Calculated properties

At the r2SCAN meta-GGA level, SnAg2BaSi in I4mm shows a mass per unit volume of 6.847 g/cc, a ⟨dNN⟩ of 2.823 Å, a lattice parameter a of 4.700 Å, a unit cell dimension c of 10.98 Å and an avg. NN distance at the Sn site (5 neighbors) of 2.807 Å.

At the r2SCAN+SOC level, MgNi2Ga in Fm-3m (on the lattice of MgPd2Ga) (remark: doubtful) shows a net magnetization of 0.2 Bohr magnetons per atom.

At the HSE03 level, SnRu4Nb3 in R-3m shows a calculated band-gap energy of 0.0 eV.

According to r2SCAN meta-GGA, NiMo4Ru in P3m1 (at 2.5 GPa) has a lattice parameter a of 2.715 Å, a unit cell dimension c of 13.66 Å, a mass per unit volume of 10.35 g/cc, a ⟨dNN⟩ of 2.674 Å, a shortest bond length from Mo to its first coordination sphere of 2.627 Å and a maximum first-shell bond length around molybdenum of 2.929 Å.